amorphous oxide with a metal composition of In:Ga:Zn = 1:4:1, O atom (bonded to 1 In, 1 Ga and 2 Zn; 3.93 Å from the defect) at interstitial H (charge -1; as H on metal; nearest metals Ga at 1.6 Å, Ga at 1.8 Å, Zn at 2.8 Å, Ga at 3.1 Å and In at 3.2 Å) by LAK on r2SCAN geometries (remark: such values missed their lab check; a learned potential made the glass; usually not the lowest form at this charge) -> nuclear quadrupole coupling constant C_Q of ¹⁷O 3.16 MHz
amorphous In-Zn-O with In:Zn = 1:2, O atom (bonded to 1 In and 3 Zn; 3.12 Å from the defect) at an O vacancy holding one H (charge +1; as H on metal; the missing O was bonded to 5 Zn; nearest metals Zn at 1.9 Å, Zn at 2.0 Å, Zn at 2.1 Å, Zn at 2.4 Å and Zn at 2.5 Å) by LAK on r2SCAN geometries (remark: such values missed their lab check; a learned potential made the glass) -> nuclear quadrupole coupling constant C_Q of ¹⁷O 2.84 MHz
amorphous Ga-Zn-O with Ga:Zn = 1:5, O atom (bonded to 4 Zn; 2.95 Å from the defect) at an O vacancy with one H 2.1 Å away (charge -1; as H on metal; the missing O was bonded to 1 Ga and 2 Zn; the metals nearest to the vacant site are Ga at 1.4 Å, Zn at 1.7 Å, Zn at 1.7 Å, Zn at 2.9 Å and Ga at 3.2 Å) by r2SCAN meta-GGA (remark: such values missed their lab check; a learned potential made the glass; metals trap two of the electrons, and in HSE06 such forms are almost never as stable as charge +1) -> nuclear quadrupole coupling constant C_Q of ¹⁷O 3.05 MHz, asymmetry parameter η of the electric field gradient tensor 0.42
amorphous oxide with a metal composition of In:Ga:Zn = 3:1:1, O atom (bonded to 3 In and 1 Zn; 2.46 Å from the defect) at an O vacancy holding two H (charge 0; as two H on metals; the missing O was bonded to 1 In and 2 Ga; nearest metals Ga at 2.0 Å, Ga at 2.2 Å, In at 2.7 Å, In at 3.4 Å and In at 3.6 Å) by LAK on r2SCAN geometries (remark: such values missed their lab check; a learned potential made the glass; the sign means little, as η is near 1) -> nuclear quadrupole coupling constant C_Q of ¹⁷O 2.57 MHz
amorphous oxide with a metal composition of In:Ga:Zn = 3:2:1, O atom (bonded to 2 In and 1 Ga; 1.95 Å from the defect) at interstitial H (charge -1; as a hydroxyl; nearest metals Ga at 2.4 Å, In at 2.8 Å, In at 3.0 Å, In at 3.2 Å and Ga at 3.2 Å) by r2SCAN meta-GGA (remark: such values missed their lab check; a learned potential made the glass; it may ionize in a larger cell; metals trap two of the electrons, and in HSE06 such forms are almost never as stable as charge +1; includes a lasting rearrangement of the glass) -> nuclear quadrupole coupling constant C_Q of ¹⁷O 3.77 MHz, asymmetry parameter η of the electric field gradient tensor 0.48
amorphous oxide with a metal composition of In:Ga:Zn = 2:1:2, O atom (bonded to 1 In, 1 Ga and 2 Zn; 2.99 Å from the defect) at an O vacancy holding two H (charge 0; as two H on metals; the missing O was bonded to 2 In and 1 Zn; nearest metals Zn at 2.0 Å, In at 2.1 Å, Zn at 2.9 Å, In at 3.1 Å and Zn at 3.4 Å) by LAK on r2SCAN geometries (remark: such values missed their lab check; a learned potential made the glass; includes a lasting rearrangement of the glass) -> nuclear quadrupole coupling constant C_Q of ¹⁷O -1.13 MHz
amorphous In-Ga-O with In:Ga = 1:2, O atom (bonded to 1 In and 2 Ga; 2.55 Å from the defect) at an O vacancy with one H 2.3 Å away (charge -1; as H on metal; the missing O was bonded to 1 In and 3 Ga; the metals nearest to the vacant site are Ga at 1.6 Å, Ga at 1.7 Å, Ga at 2.3 Å, In at 2.7 Å and Ga at 3.3 Å) by LAK on r2SCAN geometries (remark: such values missed their lab check; a learned potential made the glass; metals trap two of the electrons, and in HSE06 such forms are almost never as stable as charge +1) -> nuclear quadrupole coupling constant C_Q of ¹⁷O 5.01 MHz
amorphous oxide with a metal composition of In:Ga:Zn = 1:3:6, O atom (bonded to 2 Ga and 1 Zn at 1.84 to 1.95 Å) (the lower in coupling of 2 such), pristine, quenched model 8 by r2SCAN meta-GGA (remark: such values missed their lab check; a learned potential made the glass) -> nuclear quadrupole coupling constant C_Q of ¹⁷O 4.05 MHz, asymmetry parameter η of the electric field gradient tensor 0.83
amorphous oxide with a metal composition of In:Ga:Zn = 2:1:3, O atom (bonded to 3 In and 1 Ga; 3.48 Å from the defect) at an O vacancy (charge 0; the missing O was bonded to 2 In and 1 Zn; nearest metals In at 2.0 Å, Zn at 2.3 Å, In at 2.6 Å, Zn at 2.6 Å and In at 3.0 Å) by LAK on r2SCAN geometries (remark: such values missed their lab check; a learned potential made the glass; it may ionize in a larger cell) -> nuclear quadrupole coupling constant C_Q of ¹⁷O 1.96 MHz
amorphous oxide with a metal composition of In:Ga:Zn = 2:3:1, O atom (bonded to 3 Ga at 1.86 to 1.89 Å), pristine, quenched model 5 by r2SCAN meta-GGA (remark: such values missed their lab check; a learned potential made the glass) -> nuclear quadrupole coupling constant C_Q of ¹⁷O 4.45 MHz, asymmetry parameter η of the electric field gradient tensor 0.46
amorphous Ga-Zn-O with Ga:Zn = 2:1, O atom (bonded to 2 Ga and 1 Zn; 3.98 Å from the defect) at an O vacancy holding two H (charge 0; as two H on metals; the missing O was bonded to 2 Ga and 1 Zn; nearest metals Ga at 1.7 Å, Zn at 1.8 Å, Ga at 2.1 Å, Ga at 3.0 Å and Ga at 3.3 Å) by HSE06 on r2SCAN geometries (remark: such values missed their lab check; a learned potential made the glass) -> nuclear quadrupole coupling constant C_Q of ¹⁷O 5.86 MHz
amorphous In-Ga-Zn oxide (In:Ga:Zn = 5:1:3), O atom (bonded to 2 In and 1 Zn at 1.95 to 2.12 Å), defect-free, quenched sample 6 by HSE06 on r2SCAN geometries (remark: such values missed their lab check; a learned potential made the glass) -> nuclear quadrupole coupling constant C_Q of ¹⁷O 4.78 MHz
amorphous InGaZnO4, O atom (bonded to 2 In and 1 Zn; 2.89 Å from the defect) at an O vacancy with one H 3.5 Å away (charge -1; as H on metal; the missing O was bonded to 3 In and 1 Ga; the metals nearest to the vacant site are In at 1.6 Å, In at 1.8 Å, In at 2.2 Å, Zn at 3.5 Å and Ga at 3.6 Å) by HSE06 on r2SCAN geometries (remark: such values missed their lab check; a learned potential made the glass; metals trap two of the electrons, and in HSE06 such forms are almost never as stable as charge +1) -> nuclear quadrupole coupling constant C_Q of ¹⁷O 5.32 MHz
amorphous oxide with a metal composition of In:Ga:Zn = 5:1:6, O atom (bonded to 3 In and 1 Zn; 3.25 Å from the defect) at an O vacancy holding two H (charge +2; as one H on metal and a hydroxyl; the missing O was bonded to 1 In and 2 Zn; nearest metals Zn at 1.9 Å, Zn at 2.0 Å, In at 2.2 Å, Zn at 2.7 Å and Zn at 3.1 Å) by HSE06 on r2SCAN geometries (remark: such values missed their lab check; a learned potential made the glass) -> nuclear quadrupole coupling constant C_Q of ¹⁷O 3.23 MHz
amorphous In-Zn oxide (In:Zn = 2:1), O atom (bonded to 3 In and 1 Zn; 3.91 Å from the defect) at an O vacancy (charge 0; the missing O was bonded to 4 In; nearest metals In at 1.4 Å, In at 2.0 Å, In at 2.4 Å, In at 2.8 Å and Zn at 3.7 Å) by HSE06 on r2SCAN geometries (remark: such values missed their lab check; a learned potential made the glass; the sign means little, as η is near 1) -> nuclear quadrupole coupling constant C_Q of ¹⁷O -3.44 MHz
amorphous In-Ga oxide (In:Ga = 1:5), O atom (bonded to 3 Ga; 2.49 Å from the defect) at interstitial H (charge -1; as a hydroxyl; nearest metals Ga at 2.6 Å, Ga at 2.6 Å, Ga at 2.7 Å, Ga at 2.8 Å and Ga at 3.0 Å) by LAK on r2SCAN geometries (remark: such values missed their lab check; a learned potential made the glass; metals trap two of the electrons, and in HSE06 such forms are almost never as stable as charge +1; includes a lasting rearrangement of the glass) -> nuclear quadrupole coupling constant C_Q of ¹⁷O 3.92 MHz
amorphous In-Zn-O with In:Zn = 1:3, O atom (bonded to 1 In and 3 Zn; 2.75 Å from the defect) at interstitial H (charge +1; as a hydroxyl; nearest metals Zn at 2.4 Å, In at 2.5 Å, Zn at 2.5 Å, In at 2.6 Å and Zn at 3.0 Å) by HSE06 on r2SCAN geometries (remark: such values missed their lab check; a learned potential made the glass) -> nuclear quadrupole coupling constant C_Q of ¹⁷O -2.84 MHz
amorphous Ga-Zn-O with Ga:Zn = 5:1, O atom (bonded to 3 Ga at 1.85 to 1.89 Å), pristine, quenched model 3 by HSE06 on r2SCAN geometries (remark: such values missed their lab check; a learned potential made the glass) -> nuclear quadrupole coupling constant C_Q of ¹⁷O 6.69 MHz
amorphous In-Ga-O with In:Ga = 2:1, O atom (bonded to 3 In and 1 Ga; 3.61 Å from the defect) at interstitial H (charge -1; as H on metal; nearest metals In at 1.7 Å, Ga at 2.6 Å, In at 2.8 Å, In at 3.0 Å and In at 3.4 Å) by LAK on r2SCAN geometries (remark: such values missed their lab check; a learned potential made the glass; usually not the lowest form at this charge; includes a lasting rearrangement of the glass) -> nuclear quadrupole coupling constant C_Q of ¹⁷O 3.56 MHz
amorphous Ga-Zn oxide (Ga:Zn = 1:2), O atom (bonded to 1 Ga and 3 Zn; 3.89 Å from the defect) at an O vacancy (charge +2; the missing O was bonded to 2 Ga and 2 Zn; nearest metals Zn at 2.1 Å, Ga at 2.2 Å, Ga at 2.5 Å, Zn at 2.6 Å and Zn at 3.1 Å) by HSE06 on r2SCAN geometries (remark: such values missed their lab check; a learned potential made the glass; includes a lasting rearrangement of the glass; the sign means little, as η is near 1) -> nuclear quadrupole coupling constant C_Q of ¹⁷O -1.86 MHz
amorphous In-Ga-O with In:Ga = 1:1, O atom (bonded to 3 In; 2.97 Å from the defect) at an O vacancy holding one H (charge +1; as H on metal; the missing O was bonded to 2 In and 2 Ga; nearest metals Ga at 2.1 Å, In at 2.2 Å, Ga at 2.4 Å, In at 2.9 Å and In at 3.4 Å) by r2SCAN meta-GGA (remark: such values missed their lab check; a learned potential made the glass; the structure isn't a minimum in HSE06) -> nuclear quadrupole coupling constant C_Q of ¹⁷O 4.10 MHz, asymmetry parameter η of the electric field gradient tensor 0.57
amorphous oxide with a metal composition of In:Ga:Zn = 4:1:1, O atom (bonded to 4 In at 2.06 to 2.23 Å), pristine, quenched model 6 by HSE06 on r2SCAN geometries (remark: such values missed their lab check; a learned potential made the glass) -> nuclear quadrupole coupling constant C_Q of ¹⁷O 2.33 MHz
amorphous In-Ga-Zn oxide (In:Ga:Zn = 1:2:1), O atom (bonded to 1 In and 2 Ga; 3.05 Å from the defect) at an O vacancy (charge +2; the missing O was bonded to 2 In and 1 Ga; nearest metals Ga at 2.4 Å, In at 2.4 Å, In at 2.4 Å, Zn at 3.0 Å and In at 3.6 Å) by LAK on r2SCAN geometries (remark: such values missed their lab check; a learned potential made the glass) -> nuclear quadrupole coupling constant C_Q of ¹⁷O 5.58 MHz
amorphous In-Zn-O with In:Zn = 1:1, O atom (bonded to 3 In; to 4 In without the defect; 3.43 Å from the defect) at interstitial H (charge -1; as a hydroxyl; nearest metals In at 2.5 Å, In at 2.5 Å, In at 2.7 Å, Zn at 2.8 Å and In at 2.9 Å) by HSE06 on r2SCAN geometries (remark: such values missed their lab check; a learned potential made the glass; it may ionize in a larger cell; metals trap two of the electrons, and in HSE06 such forms are almost never as stable as charge +1) -> nuclear quadrupole coupling constant C_Q of ¹⁷O 4.20 MHz
am-Ga2O3, O atom (bonded to 3 Ga; to 4 Ga without the defect; 2.35 Å from the defect) at interstitial H (charge -1; as H on metal; nearest metals Ga at 1.5 Å, Ga at 2.2 Å, Ga at 2.7 Å, Ga at 2.8 Å and Ga at 2.9 Å) by LAK on r2SCAN geometries (remark: such values missed their lab check; a learned potential made the glass; usually not the lowest form at this charge) -> nuclear quadrupole coupling constant C_Q of ¹⁷O 3.38 MHz
amorphous Ga-Zn-O with Ga:Zn = 1:1, O atom (bonded to 2 Ga and 1 Zn at 1.84 to 1.97 Å) (the higher in coupling of 2 such), pristine, quenched model 3 by HSE06 on r2SCAN geometries (remark: such values missed their lab check; a learned potential made the glass) -> nuclear quadrupole coupling constant C_Q of ¹⁷O 6.17 MHz
amorphous oxide with a metal composition of In:Ga:Zn = 1:3:2, O atom (bonded to 2 Ga and 1 Zn; 3.42 Å from the defect) at an O vacancy with one H 2.2 Å away (charge -1; as H on metal; the missing O was bonded to 3 Ga; the metals nearest to the vacant site are Ga at 1.6 Å, Ga at 1.6 Å, Ga at 2.5 Å, Ga at 3.2 Å and Ga at 3.3 Å) by r2SCAN meta-GGA (remark: such values missed their lab check; a learned potential made the glass; metals trap two of the electrons, and in HSE06 such forms are almost never as stable as charge +1) -> nuclear quadrupole coupling constant C_Q of ¹⁷O 3.87 MHz, asymmetry parameter η of the electric field gradient tensor 0.78
amorphous oxide with a metal composition of In:Ga:Zn = 10:1:1, O atom (bonded to 3 In at 2.04 to 2.12 Å), pristine, quenched model 6 by HSE06 on r2SCAN geometries (remark: such values missed their lab check; a learned potential made the glass) -> nuclear quadrupole coupling constant C_Q of ¹⁷O 5.78 MHz
amorphous oxide with a metal composition of In:Ga:Zn = 2:1:1, O atom (bonded to 3 In; 3.39 Å from the defect) at an O vacancy holding one H (charge -1; as H on metal; the missing O was bonded to 1 In, 1 Ga and 1 Zn; nearest metals Ga at 1.5 Å, In at 1.8 Å, Zn at 2.1 Å, In at 3.6 Å and In at 3.6 Å) by r2SCAN meta-GGA (remark: such values missed their lab check; a learned potential made the glass; it may ionize in a larger cell; metals trap two of the electrons, and in HSE06 such forms are almost never as stable as charge +1) -> nuclear quadrupole coupling constant C_Q of ¹⁷O 5.50 MHz, asymmetry parameter η of the electric field gradient tensor 0.07